According to optB88-vdW//r2SCAN+rVV10, the reaction [C4H9O3P]H* + Hf(NEtMe)4 → [C4H9O3P]Hf(NEtMe)3* + HNEtMe (Hf(NEtMe)4 = tetrakis(ethylmethylamido)hafnium) at a full inhibitor layer of butylphosphonic acid (bound by BuPO3H2 → PC4H10O3* + ½ H2; 5.4 per nm²), less one molecule per cell, on bare Cu(111) (1.48 nm² cell) (remark: not checked against measurements; a chelated product may be lower; a product has no bond to the surface, and might desorb; the reference layer relaxed to a lower form; the separated products may be too high) has a ΔE_r for non-interacting reactants going to non-interacting products of 0.49 eV.
At the r2SCAN+rVV10//rev-vdW-DF2 level, the reaction Ru(chd)(CO)2* → Ru(chd)(CO)* + CO* on Ru(0001) (chd: 1,3-cyclohexadiene) (remark: this method puts whole depositions too far uphill) shows a reaction energy at infinite separation of the adsorbed species of -0.19 eV.
According to RPBE//rev-vdW-DF2, the reaction CCCC* → CCC* + C* on Al-terminated Al3Ti(110) (remark: not checked against measurements) has a reaction energy at infinite separation of the adsorbed species of -0.81 eV.
According to r2SCAN+rVV10//rev-vdW-DF2, the reaction Ni(Cp)* → Ni* + (Cp)* on Ni(111) (remark: this method puts whole depositions too far uphill) has a reaction energy at infinite separation of the adsorbed species of 0.18 eV.
According to r2SCAN on r2SCAN+rVV10 geometries, the reaction Si-N + H2 → Si-H + H-N of one molecule with one Si-N bond in hydrogenated amorphous silicon carbonitride (a-SiCN:H, 39 at.% H, Si₃₆N₂₂C₂₈H₅₄ cell) (for one typical Si–N bond of length 1.77 Å, Si bound to 1 N and 3 C, departing N bound to 3 Si, Si–N–Si angles of 113° and 119° to this bond) (remark: the same calculation in r2SCAN+rVV10 missed its lab check on reaction energies; the glass is a bond-switching model) has an energy of reaction from the separated gas molecule and glass, negative when energetically favored of 1.30 eV.
According to r2SCAN+rVV10, the reaction [O]* + Ru(tmm)(CO)3 → [O]Ru(tmm)(CO)2* + CO (Ru(tmm)(CO)3 = tricarbonyl(trimethylenemethane)ruthenium) at a full inhibitor layer of acetic acid (bound by AcOH → C2H3O* + O* + ½ H2; 3.9 per nm²), less one molecule per cell, on bare Mo(110) (1.54 nm² cell) (remark: not checked against measurements) has a ΔE, separated reactants → adsorbed products of -1.18 eV and a ΔE_r for non-interacting reactants going to non-interacting products of 0.54 eV.
According to optB88-vdW//rev-vdW-DF2, the surface reaction SiH₂OH(ad) → SiH₂(ad) + OH(ad) on Si-terminated MoSi₂(101̄1) (hexagonal phase) (remark: not checked against measurements; the surface itself rearranges) has a reaction energy at infinite separation of the adsorbed species of -0.07 eV.
According to rev-vdW-DF2//r2SCAN+rVV10, the reaction 2 As (top layer) → As2(g) + a dimer vacancy (desorption of a group V dimer) at the two atoms of one dimer (bare As and bare As) on clean AlAs(001)-(2×4)β2 (dimer in the top layer, surface cell of 2.57 nm²) (remark: not checked against measurements; for the first to leave a perfect terrace) has a net reaction energy to the desorbed, separated products of 3.74 eV.